NiGa5 (I4/mcm), (110) surface, ending in 2 Ga over Ga and, on the other side, ending in Ga over NiGa
functional: DFT (r2SCAN)
average surface energy of the two slab faces: 0.74 J/m2
tensile surface stress averaged over both faces and all in-plane directions: 2.0 N/m

Ni2La2SbAs (10-11) (P-6m2), top layer half a layer of La, then Ni
functional: DFT (r2SCAN)
average surface energy of the two slab faces: 1.12 J/m2
tensile surface stress averaged over both faces and all in-plane directions: 0.5 N/m

pyrochlore ytterbium ruthenate (110), top layer half a layer of O, then YbRu and, on the other side, top layer half a layer of O, then YbRuO3
functional: DFT (r2SCAN)
average surface energy of the two slab faces: 1.66 J/m2
tensile surface stress averaged over both faces and all in-plane directions: 0.0 N/m

Cu2HgSnTe2S2 (C2), (110) surface, ending in half a plane of Hg over Te and, on the other side, ending in half a plane of Hg over S
functional: r2SCAN+rVV10
average surface energy of the two slab faces: 0.51 J/m2
tensile surface stress averaged over both faces and all in-plane directions: 0.0 N/m

Al11O15N (1-10) (P1), top layer half a layer of Al, then Al3O7N and, on the other side, top layer half a layer of Al, then Al4O8
functional: DFT (r2SCAN)
average surface energy of the two slab faces: 1.83 J/m2
tensile surface stress averaged over both faces and all in-plane directions: 0.9 N/m

Ni2DyGe2 (101) (I4/mmm), top layer Dy, then Ni and, on the other side, top layer Ni, then Ge
functional: DFT (r2SCAN)
average surface energy of the two slab faces: 1.65 J/m2
tensile surface stress averaged over both faces and all in-plane directions: 0.7 N/m

W3Si4 (001) (I4/mmm), top layer Si, then W
functional: DFT (r2SCAN)
average surface energy of the two slab faces: 2.61 J/m2
tensile surface stress averaged over both faces and all in-plane directions: -0.1 N/m

AlPSe3S (001) (P1), top layer half a layer of P, then SeS and, on the other side, top layer half a layer of P, then 2 Se
functional: r2SCAN+rVV10
average surface energy of the two slab faces: 0.59 J/m2
occupied surface-state energy referenced to the valence band top: 0.33 eV
offset of the empty surface band minimum below the bulk CBM: 0.36 eV
tensile surface stress averaged over both faces and all in-plane directions: 0.6 N/m

MgZn3F8 (Cm), (100) surface, ending in F over Zn and F and, on the other side, ending in F over Zn and 2 F
functional: DFT (r2SCAN)
average surface energy of the two slab faces: 0.39 J/m2
tensile surface stress averaged over both faces and all in-plane directions: 0.5 N/m

CaGe2VO7 (001) (C2), top layer O, then Ge and, on the other side, top layer O, then O and CaV
functional: r2SCAN+U
average surface energy of the two slab faces: 1.10 J/m2
tensile surface stress averaged over both faces and all in-plane directions: 1.6 N/m

Cr2SrO4 (011) (Pmmn), top layer half a layer of O, then Sr
functional: r2SCAN+U
average surface energy of the two slab faces: 1.43 J/m2
occupied surface-state energy referenced to the valence band top: 0.94 eV
offset of the empty surface band minimum below the bulk CBM: 0.84 eV
tensile surface stress averaged over both faces and all in-plane directions: 1.2 N/m

L12 Mn3Ge (100), top layer Ge, then Mn and, on the other side, top layer 2 Mn, then Mn
functional: DFT (r2SCAN)
average surface energy of the two slab faces: 1.53 J/m2
tensile surface stress averaged over both faces and all in-plane directions: 0.5 N/m